First-principles data

Conduction-band electrons in W4Zn3MgO16 (P2) was studied in HSE06 with spin–orbit coupling, where its 600 K Seebeck coefficient when doped to 1e+18 carriers per cubic centimeter equals -663 μV K⁻¹, its 600 K Seebeck coefficient when doped to 1e+19 carriers per cubic centimeter equals -465 μV K⁻¹, its 600 K Seebeck coefficient when doped to 1e+20 carriers per cubic centimeter equals -272 μV K⁻¹ and its 600 K Seebeck coefficient when doped to 1e+21 carriers per cubic centimeter equals -109 μV K⁻¹. LiMg2Ga (Fm-3m) was studied in HSE06 with spin–orbit coupling, where its Seebeck coefficient S of the undoped material at 300 K equals -4 μV K⁻¹, its Seebeck coefficient S of the undoped material at 600 K equals -5 μV K⁻¹ and its Seebeck coefficient S of the undoped material at 900 K equals -6 μV K⁻¹. GaLaOSe2 (Pca21) was studied in r2SCAN (remark: signs depend on the cell's orientation), where its linear electrooptic coefficient r33 (electronic only) equals 1.68 pm/V, its linear electrooptic coefficient r42 (electronic only) equals -0.47 pm/V, its linear electrooptic coefficient r51 (electronic only) equals -0.42 pm/V, its linear electrooptic coefficient r13 (electronic only) equals -0.44 pm/V and its linear electrooptic coefficient r23 (electronic only) equals -0.46 pm/V. Within HSE06 with spin–orbit coupling, holes in Ag2CdSiTeSe3 (Cm) is found to have a 900 K Seebeck coefficient when doped to 1e+18 carriers per cubic centimeter of 710 μV K⁻¹, a 900 K Seebeck coefficient when doped to 1e+19 carriers per cubic centimeter of 517 μV K⁻¹, a 900 K Seebeck coefficient when doped to 1e+20 carriers per cubic centimeter of 319 μV K⁻¹ and a 900 K Seebeck coefficient when doped to 1e+21 carriers per cubic centimeter of 126 μV K⁻¹.